At the TM level, Ga substituting for Pd in Pd2B (Pnnm) (1 in 16) shows a mean density of states in a window of roughly ±0.4 eV centred on EF of 0.246 states/eV per atom.
At the PBEsol level, an In atom occupying a Ge lattice site in copper germanium sulphide (Imm2, orthorhombic) (1 in every 5 substituted) shows a mean density of states in a window of roughly ±0.4 eV centred on EF of 0.236 states/eV per atom.
According to optB88-vdW, Hg3Sr (P63/mmc, hexagonal) has a mean density of states in a window of roughly ±0.4 eV centred on EF of 0.473 states/eV per atom.
At the optB88-vdW level, a Zn atom occupying an Au lattice site in AuCaBa2 (P4/mmm, tetragonal) (1 in every 8 substituted) shows a mean density of states in a window of roughly ±0.4 eV centred on EF of 1.014 states/eV per atom.
At the LDA level, a Cu atom occupying a Ni lattice site in δ-Ni2Al3 (P-3m1, trigonal) (1 in every 18 substituted) shows a mean density of states in a window of roughly ±0.4 eV centred on EF of 0.267 states/eV per atom.
According to HSE06, a neutral Si vacancy in YAuSi (P63/mmc) (24-atom cell) has a mean density of states in a window of roughly ±0.4 eV centred on EF of 0.375 states/eV per atom.
According to N12, AlCu6Mg (Amm2, orthorhombic) has a mean density of states in a window of roughly ±0.4 eV centred on EF of 0.290 states/eV per atom.
According to r2SCAN, Co5Cu2 (P3m1) has a mean density of states in a window of roughly ±0.4 eV centred on EF of 0.665 states/eV per atom, a spin polarisation near the Fermi level of -59.90 % and a largest atomic spin magnetic moment of 1.803 μ_B.
At the HSE06 level, AlGa3Zn3 (R-3, rhombohedral) shows a mean density of states in a window of roughly ±0.4 eV centred on EF of 0.241 states/eV per atom.
According to v2-sregTM, RuMoTi2 (P4/mmm, tetragonal) has a mean density of states in a window of roughly ±0.4 eV centred on EF of 0.874 states/eV per atom.
At the LDA level, an Ag atom occupying an In lattice site (site 1 of 3) in Sn3In5 (P4/mmm, tetragonal) (1 in every 20 substituted) (remark: doubtful) shows a mean density of states in a window of roughly ±0.4 eV centred on EF of 0.455 states/eV per atom.
At the v2-sregTM level, a neutral Si-on-Ge antisite in TaWGe2Si2 (P4/mmm) (24-atom cell) shows a mean density of states in a window of roughly ±0.4 eV centred on EF of 0.241 states/eV per atom.